DFT results

We ran rVV10 on Li2ThBr6 (P-31m) and found that its volume is 29 Å³ per atom.
We ran GGA-PBEsol on MgYAu2 (P4/mmm) and found that its bulk modulus is 89 GPa.
When the (100) surface plane of FeSrB (#129) (slab thickness = 3.7 Å) is calculated with optB88-vdW (remark: doubtful: it includes the strain energy of another functional's geometry), the surface energy is 1.5 J/m².
When a neutral C interstitial (Cᵢ) in ScAsSe (#139) (30-atom simulation cell, with respect to the elemental phases) is calculated with DFT-LDA (remark: doubtful: it includes the strain energy of another functional's geometry), the defect formation energy is 3.9 eV.
We ran evGW@r2SCAN on In3AlAs3Sb (Pm) and found that its calculated widest gap near the Fermi level is 0.495 eV and its calculated gap between filled and empty levels is 0.495 eV.
We ran HSE on neutral antisite Sb on the vanadium sublattice (Sb_V) in Co₅V₄Sb₅ (#82) (28-atom simulation cell, with respect to the elemental phases) and found that its defect formation energy is 2.0 eV.
When Al₂NbZr₃C₂ (#156) is calculated with PET-OMAD-S (machine-learned potential), the elastic constant C44 is 91.53 GPa, the Poisson's ratio (Hill average) is 0.223, the longitudinal speed of sound in a polycrystal is 6.419 km/s, the transverse speed of sound in a polycrystal is 3.834 km/s and the elastic Debye temperature is 499.4 K.
When BaIrAl2In2 (Pmc21) is calculated with r²SCAN, the energy of formation is -0.5 eV per atom.
We ran HSE on substitutional Te on the Br site (Te_Br) (5-fold site) in BeCsBr₃ (#12) (1 in every 24 substituted) and found that its calculated widest gap near the Fermi level is 2.868 eV, its calculated gap between filled and empty levels is 1.496 eV and its net spin moment of the cell is 1 μB.
When the (110) surface plane of Ru₄NbTi₃ (#123) (slab thickness = 6.5 Å) is calculated with r²SCAN, the density of states within about 0.2 eV of the Fermi level is 0.714 states/eV per atom.
We ran GGA-PBEsol on substitutional vanadium on the Fe site in a sheet of NiFe₂Te₂ (1 in every 8 substituted) and found that its density of states within about 0.4 eV of the Fermi level is 0.787 states/eV per atom, its spin polarisation near the Fermi level is -26.76 %, its net spin moment of the cell is 15.06 μB and its largest spin moment on one atom is 2.383 μB.
We ran PET-OMat-S (machine-learned potential) on a neutral La-on-Pd antisite (8-fold site) in La2Pd3Zn4Al (P-4m2) (30-atom cell, from the pure elements) and found that its defect formation energy is 2.0 eV.
We ran optB88-vdW on the (001) surface plane of MoZrSi (#62) (slab thickness = 16.3 Å) (remark: doubtful: it includes the strain energy of another functional's geometry) and found that its surface energy is 2.5 J/m².
We ran PET-OMAD-S (machine-learned potential) on the (001) surface plane of BeP₂ (#14) (slab thickness = 3.4 Å) and found that its surface energy is 0.9 J/m².
We ran HSE06+D3 on an ultrathin sheet of TeSe₂ (#166) (5-layer-thick film) and found that its cleavage energy is 0.2 J/m².
We ran GGA-PBEsol on the (110) surface plane of TiBaO₃ (#15) (slab thickness = 15.1 Å) and found that its ionization potential is 5.5 eV.
When Al₅Zn₂Ba (#71) is calculated with PET-MAD-S 1.6 (machine-learned potential), the energy of formation is -0.2 eV per atom.
When the (110) surface of Pd2AuCu3 (P4/mmm) (6.4 Å film) is calculated with r2SCAN+rVV10, the density of states within about 0.2 eV of the Fermi level is 0.328 states/eV per atom.
When Pt₂LaSrP₂ (#194) is calculated with GGA-PBEsol, the density of states within about 0.4 eV of the Fermi level is 0.356 states/eV per atom.
We ran HSE on the (11-20) surface plane of Ga₂In₂AsSb₃ (#156) (slab thickness = 6.6 Å) and found that its ionization potential is 5.3 eV.
We ran r²SCAN on the (001) surface plane of Al₃Cr₂ (#213) (slab thickness = 12.9 Å) (remark: doubtful) and found that its mean distance to the nearest neighbour is 2.566 Å, its distance between the film's outermost nuclei is 12.95 Å and its shortest distance between two atoms is 2.397 Å.
We ran r²SCAN on the (010) surface plane of Ga₃Co₄Hf₂ (#12) (slab thickness = 4.3 Å) (remark: doubtful: it includes the strain energy of another functional's geometry) and found that its surface energy is 1.7 J/m².
We ran r²SCAN on the (010) surface plane of AgH₃NBr (#11) (slab thickness = 8.9 Å) and found that its ionization potential is 5.4 eV.
When Ag8Ga3 (C2/m) is calculated with r²SCAN, the energy of formation is 0.0 eV per atom.
When substitutional Sr on the Ba site (Sr_Ba) (site 2 of 2) in 9R-RuBaO₃ (#166) (1 in every 6 substituted) is calculated with r²SCAN, the lattice constant a is 5.732 Å, the lattice constant c is 21.50 Å, the mean distance from the doped site to its 12 nearest neighbours is 2.910 Å and the change in volume per atom is -1.023 %.
When ScYSe₂ (#8) is calculated with MS0, the density of states within about 0.4 eV of the Fermi level is 0.411 states/eV per atom.
We ran PET-OMat-S (machine-learned potential) on the (010) surface of Cs2LiSb (Cmcm) (21.8 Å film) and found that its surface energy is 0.3 J/m².
We ran GGA-PBEsol on substitutional O on the B site (O_B) in Al₃Co₂₀B₆ (#225) (1 in every 6 substituted) and found that its density of states within about 0.4 eV of the Fermi level is 1.112 states/eV per atom, its spin polarisation near the Fermi level is -42.03 %, its net spin moment of the cell is 17.48 μB and its largest spin moment on one atom is 1.318 μB.
We ran r²SCAN on the (10-10) surface plane of Ag₆LaSr₂ (#191) (slab thickness = 21.3 Å) and found that its mean distance to the nearest neighbour is 2.938 Å, its distance between the film's outermost nuclei is 19.04 Å and its shortest distance between two atoms is 2.719 Å.
When the (10-11) surface plane of Al₂Au₃ (#166) (slab thickness = 10.5 Å) is calculated with GGA-PBEsol, the work function is 4.6 eV.
We ran GGA-PBEsol on substitutional As on the P site (As_P) (site 1 of 2) in La₄SbP₂Se (#10) (1 in every 8 substituted) and found that its substitution energy is 0.1 eV.
We ran GGA-PBEsol on the (100) surface plane of VMoW₂O₈ (#35) (slab thickness = 10.2 Å) and found that its density of states within about 0.2 eV of the Fermi level is 0.333 states/eV per atom, its spin polarisation near the Fermi level is 32.34 % and its largest spin moment on one atom is 1.055 μB.